DFT results

At the r2SCAN level, Ta₂BeCo₃ (No. 166) (remark: without LO-TO splitting) shows an ω_max(Γ) of 563 cm-1. According to PBEsol, Sc₂ZnPd (No. 225) (remark: without LO-TO splitting) has an ω_max(Γ) of 230 cm-1. At the PET-OMAD-S (machine-learned potential) level, Ta₃W₄Ti (No. 25) (remark: without LO-TO splitting) shows an ω_max(Γ) of 312 cm-1. At the r2SCAN level, SrSn₄Se₅ (No. 71) (uniaxial strain ε = -2% along [010]) (remark: without LO-TO splitting) shows an ω_max(Γ) of 202 cm-1. According to r2SCAN, VCrIr₃Mn₃ (No. 187) (uniaxial strain ε = +1% along [11-20]) (remark: without LO-TO splitting) has an ω_max(Γ) of 280 cm-1. At the MACE-MPA-0 (machine-learned potential) level, Pb₂Hg₂ZnS₅ (No. 119) (constrained to the Cd₂Hg₂ZnS₅ lattice) (remark: without LO-TO splitting) shows an ω_max(Γ) of 330 cm-1. At the r2SCAN level, RuRh₃ (No. 65) (remark: without LO-TO splitting) shows an ω_max(Γ) of 234 cm-1. At the HSE06 level, iron thiogallate (No. 111) (remark: not the ground state; without LO-TO splitting) shows an ω_max(Γ) of 356 cm-1. At the PBEsol level, Ba₂N₂H (No. 15) (+2% biaxial (001) strain at constant perpendicular cell length) (remark: without LO-TO splitting) shows an ω_max(Γ) of 1323 cm-1. According to r2SCAN, BaSrScNbO₆ (No. 8) (remark: without LO-TO splitting) has an ω_max(Γ) of 810 cm-1. According to PBEsol, BaHgO₂ (No. 194) (remark: without LO-TO splitting) has an ω_max(Γ) of 701 cm-1. At the HSE06 level, SrAgZnGe₂ (No. 119) (remark: without LO-TO splitting) shows an ω_max(Γ) of 231 cm-1.